Computed values

PtNiGeSi in Pm (+1% biaxial strain in the (100) plane) was studied in PBEsol, where its a-axis lattice constant equals 5.374 Å, its b-axis length equals 3.529 Å, its lattice parameter c equals 5.972 Å, its theoretical density equals 10.39 g/cm^3, its mean nearest-neighbour distance equals 2.360 Å and its min. Ge–1NN distance equals 2.383 Å.

Within MEAM (force field), CuNi in No. 59 (under biaxial strain of -0.75% in the (001) plane) is found to have an energy relative to the unstrained structure of 1.141 meV per atom and a mean in-plane stress (negative in compression) of -2.199 GPa.

Within PBEsol, Hf₂PbBaO₆ in No. 123 (pressure: 7.5 GPa) is found to have a relative change in volume ΔV/V_0 of -3.904 %.

Within HSE06, TiS₂ in No. 164 (constrained to the SnS₂ lattice) is found to have a calculated band-gap energy of 1.02 eV. In experiments on unstrained TiS2 (1T, P-3m1), the band gap is 0.17 eV.

Within PBE, MgGaAlS₄ in No. 160 is found to have a theoretical density of 2.828 g/cm^3, a mean nearest-neighbour distance of 2.355 Å, an a-axis lattice constant of 3.737 Å, a lattice parameter c of 36.31 Å and a d_avg (S site to first-shell neighbours) of 2.502 Å.

Within TPSS, an atomically thin sheet of As₄Se₄BrClI₂ (uniaxial Δa/a_0 = +0.75%, with a the shortest lattice vector) (remark: doubtful: the k-points may have missed a band edge, or a crossing of bands) is found to have a CBM depth below vacuum of 4.04 eV.

KTiO3 in P4mm was studied in r2SCAN+rVV10, where its electronic density of states near the Fermi level (within about 0.2 eV) equals 0.511 states/eV per atom.

Within PET-OMat-S (machine-learned potential), Pb₂MgS₂Se in No. 44 (under biaxial strain of -3% in the (001) plane) is found to have a volume of 24.2 Å^3/atom.